{"compound": "a free-standing (100) film of 6 cation layers cut from rutile (P42/mnm) SnO2", "system": "2×1 cell, with 1 × (O replaced by 2 F) on each face per 30 Å² cell", "method": "r2SCAN+rVV10", "remark": "not checked against measurements", "spacing between cation layers 1 and 2 (counted from the surface, mean of both faces) [Å]": 2.381, "spacing between cation layers 2 and 3 (counted from the surface, mean of both faces) [Å]": 2.378, "spacing between cation layers 3 and 4 (counted from the surface, mean of both faces) [Å]": 2.378}
{"compound": "unsupported (100) nanosheet comprising 6 cationic layers of antipolar Pbca-Hf0.5Zr0.5O2", "system": "indices based on a 10.0 × 5.2 × 5.1 Å unit cell, alternating Hf/Zr layers, 1 substitution(s) of 2 F for one O per 27 Å² on each side", "method": "r2SCAN+rVV10", "remark": "not checked against measurements", "spacing between cation layers 1 and 2 (counted from the surface, mean of both faces) [Å]": 2.329, "spacing between cation layers 2 and 3 (counted from the surface, mean of both faces) [Å]": 2.700, "spacing between cation layers 3 and 4 (counted from the surface, mean of both faces) [Å]": 2.312}
{"compound": "free-standing (001) slab of polar orthorhombic (Pca21) HfO2 with 2 cation layers", "system": "polar axis along c, uptake of 2 H2O per face per 26 Å² cell, face polarity as cut", "method": "r2SCAN+rVV10", "remark": "not checked against measurements; the film left that phase as it relaxed, and what it became depends on the search", "spacing between cation layers 1 and 2 (counted from the polarization's positive face) [Å]": 2.718}
{"compound": "a free-standing (100) film of 4 cation layers cut from rock salt (Fm-3m) MgO", "system": "bare", "method": "r2SCAN+rVV10", "remark": "not checked against measurements", "spacing between cation layers 1 and 2 (counted from the surface, mean of both faces) [Å]": 2.070, "spacing between cation layers 2 and 3 (counted from the surface, mean of both faces) [Å]": 2.103}
{"compound": "free-standing (110) slab of polar orthorhombic (Pca21) ZrO2 with 8 cation layers", "system": "polar c direction, ε_∥ = +3% (biaxial), both faces bare", "method": "r2SCAN+rVV10", "remark": "not checked against measurements", "spacing between cation layers 1 and 2 (counted from the surface, mean of both faces) [Å]": 1.229, "spacing between cation layers 2 and 3 (counted from the surface, mean of both faces) [Å]": 2.240, "spacing between cation layers 3 and 4 (counted from the surface, mean of both faces) [Å]": 1.434, "spacing between cation layers 4 and 5 (counted from the surface, mean of both faces) [Å]": 2.134}
{"compound": "(110) slab in vacuum with 16 cation layers cleaved from bulk rock-salt ZnO (space group Fm-3m)", "system": "unpassivated", "method": "r2SCAN+rVV10", "remark": "not checked against measurements", "spacing between cation layers 1 and 2 (counted from the surface, mean of both faces) [Å]": 1.289, "spacing between cation layers 2 and 3 (counted from the surface, mean of both faces) [Å]": 1.638, "spacing between cation layers 3 and 4 (counted from the surface, mean of both faces) [Å]": 1.450, "spacing between cation layers 4 and 5 (counted from the surface, mean of both faces) [Å]": 1.533, "spacing between cation layers 5 and 6 (counted from the surface, mean of both faces) [Å]": 1.492, "spacing between cation layers 6 and 7 (counted from the surface, mean of both faces) [Å]": 1.512}
{"compound": "freestanding (001)-oriented film of GeO2 in the α-PbO2 structure (Pbcn, 10 cation layers thick)", "system": "pristine surface, indexed using lattice parameters 4.3, 5.3 and 4.8 Å", "method": "r2SCAN+rVV10", "remark": "not checked against measurements", "spacing between cation layers 1 and 2 (counted from the surface, mean of both faces) [Å]": 2.433, "spacing between cation layers 2 and 3 (counted from the surface, mean of both faces) [Å]": 2.402, "spacing between cation layers 3 and 4 (counted from the surface, mean of both faces) [Å]": 2.383, "spacing between cation layers 4 and 5 (counted from the surface, mean of both faces) [Å]": 2.388, "spacing between cation layers 5 and 6 (counted from the surface, mean of both faces) [Å]": 2.385}
{"compound": "a free-standing (010) film of 5 cation layers cut from β (C2/m) Ga2O3", "system": "indexed on a 12.2 × 3.0 × 5.8 Å cell, bare", "method": "r2SCAN+rVV10", "remark": "not checked against measurements; it may have no barrier to the lower form; only metastable", "spacing between cation layers 1 and 2 (counted from the face with the higher vacuum level) [Å]": 1.673, "spacing between cation layers 2 and 3 (counted from the face with the higher vacuum level) [Å]": 1.395, "spacing between cation layers 3 and 4 (counted from the face with the higher vacuum level) [Å]": 1.733, "spacing between cation layers 4 and 5 (counted from the face with the higher vacuum level) [Å]": 1.094}
{"compound": "3-cation-layer free-standing (001) slab of C2/m θ-Al2O3", "system": "pristine surface, indexed using lattice parameters 11.8, 2.9 and 5.6 Å", "method": "r2SCAN+rVV10", "remark": "not checked against measurements", "spacing between cation layers 1 and 2 (counted from the face with the higher vacuum level) [Å]": 2.842, "spacing between cation layers 2 and 3 (counted from the face with the higher vacuum level) [Å]": 2.629}
{"compound": "isolated slab of 8 cation layers cleaved from bulk Fm-3m fluorite CeO2 parallel to (110)", "system": "NH substituted for O on both faces, 2 per face per 42 Å² cell", "method": "r2SCAN+rVV10", "remark": "not checked against measurements", "spacing between cation layers 1 and 2 (counted from the surface, mean of both faces) [Å]": 1.755, "spacing between cation layers 2 and 3 (counted from the surface, mean of both faces) [Å]": 1.991, "spacing between cation layers 3 and 4 (counted from the surface, mean of both faces) [Å]": 1.883, "spacing between cation layers 4 and 5 (counted from the surface, mean of both faces) [Å]": 1.944}
{"compound": "I41/amd TiO2 (anatase) as a freestanding (112) slab 6 cation layers thick", "system": "under +2% biaxial strain, clean surfaces", "method": "r2SCAN+rVV10", "remark": "not checked against measurements", "spacing between cation layers 1 and 2 (counted from the surface, mean of both faces) [Å]": 2.225, "spacing between cation layers 2 and 3 (counted from the surface, mean of both faces) [Å]": 2.271, "spacing between cation layers 3 and 4 (counted from the surface, mean of both faces) [Å]": 2.265}
{"compound": "a free-standing (0001) film of 6 cation layers cut from wurtzite (P63mc) AlN", "system": "2×2 cell, with 1 × (N³⁻ added on the positive face and N³⁻ taken off on the negative face) per 33 Å² cell", "method": "r2SCAN+rVV10", "remark": "not checked against measurements", "spacing between cation layers 1 and 2 (counted from the polarization's positive face) [Å]": 2.479, "spacing between cation layers 2 and 3 (counted from the polarization's positive face) [Å]": 2.484, "spacing between cation layers 3 and 4 (counted from the polarization's positive face) [Å]": 2.483, "spacing between cation layers 4 and 5 (counted from the polarization's positive face) [Å]": 2.484, "spacing between cation layers 5 and 6 (counted from the polarization's positive face) [Å]": 2.459}
{"compound": "free-standing (0001) film of 4 cation layers cut from hexagonal (P-3m1) La2O3", "system": "indices based on a 3.9 × 3.9 × 6.1 Å unit cell, 2×2 supercell, coverage of 3 H2O per 53 Å² on each side", "method": "r2SCAN+rVV10", "remark": "not checked against measurements; the film left that phase as it relaxed, and what it became depends on the search; the phase may yet survive in DFT", "spacing between cation layers 1 and 2 (counted from the surface, mean of both faces) [Å]": 3.393, "spacing between cation layers 2 and 3 (counted from the surface, mean of both faces) [Å]": 3.138}